Computed values

- Nb2WO7F (Cmmm): r²SCAN+U (ρλ)_max (worst transport axis) 245 ×10⁻¹⁶ Ω m²
- tetragonal ordered Ag3In0.2Ga0.8 (P4/mmm): r²SCAN (ρλ)_max (worst transport axis) 10.9 ×10⁻¹⁶ Ω m²